Computed values

* free-standing (001) slab of tetragonal (P42/nmc) ZrO$_2$ with 6 cation layers, indexing cell 3.6 × 3.6 × 5.2 Å, biaxial strain: +3%, adsorbates: none, symmetry: constrained: r²SCAN+rVV10 (remark: the same calculation in HSE06 missed its lab check; keeps its phase only while its symmetry is held; the k-mesh can miss a band edge) ionisation energy (from the bulk band edge, mean of both faces) 7.68 eV
* product complex of the gas-phase reaction Hf(N(CH3)2)4 + Si(OH)(NH2)3 → Hf(OSi(NH2)3)(N(CH3)2)3 + HN(CH3)2, singlet; second reactant: a molecular model of a silanol on nitride; surface modeled: silicon nitride: ωB97M-V//ωB97X-D3(BJ) (remark: not checked against measurements) enthalpy at 298 K relative to the separated reactants -177.3 kJ/mol
* Al(110) surface vacancy (fcc), unreconstructed surface, larger 160-site supercell: r2SCAN meta-GGA (remark: this method missed its lab check on pure metals' adatoms; this ideal face wouldn't be stable in equilibrium) migration barrier (along [-110]) 0.58 eV, migration barrier (across [-110]) 0.58 eV
* MoSi$_2$ (space group I4/mmm), suspended (001)-oriented film, 1.17 nm in thickness,, atomic layers: 9, termination: Si on Mo (both surfaces), as-cut outer layer spacing: 1.29 Å, adsorbate: H (ordered, top surface), coverage: 9.7 atoms/nm²: r2SCAN meta-GGA (remark: this method missed its lab check on elements' work functions) work function (mean of the top and bottom faces) 4.74 eV
* bare anatase TiO2(101), ordered monolayer of the thiol C10H5F17S (R-SH → RS* + H*, R = 1H,1H,2H,2H-perfluorodecyl, H* on a surface anion), 2.07 molecules per nm², 2 per cell: BEEF-vdW on rev-vdW-DF2 geometries (remark: not checked against measurements; protons moved, so the layer isn't quite the equation's product) reaction energy per molecule (from the uncoated surface and the gas, negative if favourable) -1.40 eV
* single Au atom on unsupported graphene with a six-carbon hole (one ring) functionalized with H, one per rim atom on all 6 rim atoms: RPBE on r²SCAN+rVV10 geometries (remark: the same calculation in r2SCAN+rVV10 missed its lab check) binding energy (at its deepest site, against the free atom, positive if bound) 0.21 eV, energy relative to the free atom (at the transition state for passing through) 1.44 eV, energy relative to an adatom on the pristine sheet (at its deepest site) -0.42 eV, energy relative to an adatom on the pristine sheet (at the transition state for passing through) 1.23 eV
* gaseous AgF2, name: silver difluoride: ωB97M-V//ωB97X-D3(BJ) (remark: not checked against measurements) vertical electron affinity 4.25 eV, adiabatic electron affinity 4.51 eV, anion vertical detachment energy 4.80 eV
* S impurity at the fcc Cu Σ9 (114)[1$\bar{1}$0] symmetric tilt GB, occupying Cu lattice sites, 3.69 solutes per nm²: r2SCAN meta-GGA (remark: a lower structure may exist) shortest S-Cu distance 2.40 Å, shortest S-S distance 2.53 Å, Bader charge of the S solute -0.59 e, expansion normal to the boundary, relative to the clean one 0.14 Å
* pseudomorphic Os film on V(110): r²SCAN+rVV10 lower principal misfit strain (positive if stretched) (against its own hcp (0001)) -11.0 %, higher principal misfit strain (positive if stretched) (against its own hcp (0001)) 9.0 %, biaxial misfit strain (positive if stretched) (against bcc (110) at the same volume per atom) -1.8 %
* polar orthorhombic (Pca21) HfO$_2$ with Mn on 3.12% of the cation sites and compensating vacancies on 1.56% of the O sites, fully relaxed, single Hf$_{31}$MnO$_{63}$ SQS: GGA-PBEsol (remark: not checked against measurements) computed band gap (counting any defect levels) 1.50 eV
* WCl5 adsorbed on bare Co(0001), coverage 1.19 per nm², intact: r²SCAN+rVV10 (remark: this method missed its lab check) adsorption energy (negative if bound) -4.20 eV
* Si(001)/Si$_4$O$_5$N$_2$ system, Si dangling bond (backed by three Si, a centre of the Pb family) near the interface, 0.9 Å into the Si from interface 1, total charge 0, reaction: Si• + H2 → Si-H + H: HSE06 + transition-state theory with a kT/h prefactor (remark: one path at one site in one model; the released atom ends up bonded, not free; this method missed its lab check) log10 of the zero-point-corrected reverse rate per second (at 125 °C) 9.9, log10 of the zero-point-corrected reverse rate per second (at 400 °C) 11.3
* B(ads) as an atomic adsorbate on Si-terminated CoSi$_2$(111): rev-vdW-DF2 net Bader charge on the adsorbate -0.78 e, work function change on adsorption (one adsorbate per 1.12 nm²) -0.15 eV, highest harmonic wavenumber of the adsorbate 579 cm-1
* gaseous Rh(OH), name: hydroxorhodium: r²SCAN-D4//ωB97X-D3(BJ) (remark: not checked against measurements; not a one-electron transition, so may not be a spectrum's first strong band) vertical electron affinity 1.07 eV
* gas-phase DI process e⁻ + WO(NH$_2$)$_2$ → 2e⁻ + WO(NH$_2$)⁺ + NH$_2$: B2GP-PLYP-D3(BJ)//ωB97X-D3(BJ) (remark: not checked against measurements; a ground state's spin is unsure) thermochemical threshold energy at 0 K 12.27 eV
* otherwise H-covered Si0.75Ge0.25(001)-2×1, strained to the lattice of Si (−1.0%), reaction Cl* + H* → HCl(g) (recombinative desorption) at the two atoms of one dimer (Ge-Cl and Ge-H), 2.36 nm² cell: ωB97M-V//r²SCAN+rVV10 (remark: r2SCAN+rVV10 missed its lab check on barriers; one random arrangement of the alloy) activation barrier 2.03 eV, reverse barrier (from the adsorbed products) 0.10 eV, overall barrier (largest rise from any state to a later one, desorption included) 2.26 eV